Calculated properties

Formula & Symmetry & Case & Method & Remark & Result & observed \\
\hline
CaFe3C & Pm-3m & - & r2SCAN & - & crystallographic density Dx 5.44 g cm⁻³; formation energy ΔEcp relative to the most competing phases 464 meV/atom; cohesive energy 4.37 eV/atom; density of states at the Fermi energy 0.46 per eV per atom & - \\
zinc-blende ZnPo & - & - & r2SCAN+rVV10 & - & crystallographic density Dx 7.33 g cm⁻³; formation energy ΔEcp relative to the most competing phases -260 meV/atom; cohesive energy 2.34 eV/atom & density 7.2 g/cm³ (sphalerite) \\
Li4Sr2CaSi2N6 & C2/m & - & r2SCAN & - & cell volume per atom 12.2 Å³ per atom & - \\
Sc6W3Sn2C6 & P-31m & - & r2SCAN & - & total magnetic moment per atom 0.00 μB per atom & - \\
Ni7FeGe8Te8O48 & P-3 & - & r2SCAN+U & - & crystallographic density Dx 6.15 g cm⁻³; formation energy ΔEcp relative to the most competing phases 25 meV/atom & - \\
(113)-oriented Ir6CuBeGa4 surface & P4mm & - & r2SCAN & - & specific surface energy 1.97 J/m² & - \\
CaCd(SO4)2 & I-4m2 & - & r2SCAN & - & cell volume per atom 12.2 Å³ per atom & - \\
strontium metatantalate (SrTa2O6) & P4/m & - & HSE06 & - & calculated VBM–CBM gap 3.96 eV & SrTa2O6 (orthorhombic, Pnma): band gap 4.4 eV \\
(211)-oriented La4Te3 surface & I-43d & - & r2SCAN+rVV10 & - & specific surface energy 0.98 J/m² & - \\
(131)-oriented BeGaB3O7 surface & C2/m & - & r2SCAN & - & E_vac − E_VBM 7.79 eV & - \\
TaWSi4 & P6422 & (10-12) surface & r2SCAN & - & specific surface energy 2.01 J/m² & - \\
NaYMg2S4 & P2/c & - & HSE06 & - & calculated VBM–CBM gap 3.58 eV & - \\
ThNiGe & P4/nmm & - & r2SCAN & the magnetic order is undecided & total magnetic moment per atom 0.11 μB per atom & - \\
CuSb & P-3m1 & - & r2SCAN & - & total magnetic moment per atom 0.00 μB per atom & - \\
Tl4WTeO12 & P321 & - & r2SCAN+rVV10 & - & total magnetic moment per atom 0.00 μB per atom & - \\
MgAuCd & F-43m & - & PBEsol & - & total magnetic moment per atom 0.00 μB per atom & - \\
Pd4B & P63/mmc & - & r2SCAN & - & calculated VBM–CBM gap 0.00 eV & - \\
CsSc4GeO2Te2 & P4/mmm & - & r2SCAN & - & ΔHf -2.06 eV/atom & - \\
MgZnO2 & R-3m & - & G₀W₀@r2SCAN (with r2SCAN's spin-orbit coupling added) & - & smallest direct bandgap in single-shot GW (G₀W₀) with spin–orbit effects 5.73 eV; calculated minimum direct gap minus fundamental gap from G0W0 with spin-orbit coupling 0.44 eV & - \\
Zn4O3S & I-42m & - & r2SCAN & - & crystallographic density Dx 5.27 g cm⁻³; formation energy ΔEcp relative to the most competing phases 67 meV/atom; cohesive energy 3.55 eV/atom & - \\
LiCu3AlSbO6 & P-6c2 & - & HSE06 & - & calculated direct gap Eg^dir 2.45 eV; calculated Eg (with SOC) 2.45 eV & - \\
Al6Mo8ReN18 & Amm2 & - & r2SCAN & - & total magnetic moment per atom 0.00 μB per atom & - \\
Ba7Hf4O13(O2)2 & C2/c & - & r2SCAN+rVV10 & - & bulk modulus B0 131 GPa & - \\
rutile CrO2 & P42/mnm & - & r2SCAN & - & maximum local moment m_max 1.83 μ_B; μ0M 0.83 T; Fermi-level spin polarization magnitude 100 %; lowest energy among non-FM spin configurations, referenced to FM 49 meV per magnetic atom & saturation magnetisation 0.647 T (298 K) \\
(401)-oriented NbMoTe3I surface & C2/m & - & r2SCAN+rVV10 & - & specific surface energy 0.25 J/m² & - \\
Fe4GaBi & P-62m & - & r2SCAN & - & crystallographic density Dx 8.36 g cm⁻³; formation energy ΔEcp relative to the most competing phases 210 meV/atom; cohesive energy 3.84 eV/atom; density of states at the Fermi energy 0.52 per eV per atom & - \\
Nd(HF)(BF4)2F & P21/m & - & r2SCAN & 4f moments left out & total magnetic moment per atom 0.00 μB per atom & - \\
Hg2Mo3I7Br & P-1 & - & r2SCAN+rVV10 & - & bulk modulus B0 16 GPa & - \\
Ag2Al4AsPS4 & Pmc21 & - & r2SCAN & - & shear modulus μ 26 GPa; Young modulus 69 GPa & - \\
RbScHf3N5 & R3m & - & r2SCAN & - & crystallographic density Dx 9.24 g cm⁻³; formation energy ΔEcp relative to the most competing phases 22 meV/atom; cohesive energy 6.54 eV/atom; density of states at the Fermi energy 0.11 per eV per atom & - \\
CoZn & Pmma & - & PBEsol & - & shear modulus μ 63 GPa; Young modulus 167 GPa & - \\
indium phosphate (InPO4) & Pnma & - & HSE06 & - & calculated direct gap Eg^dir 5.17 eV & - \\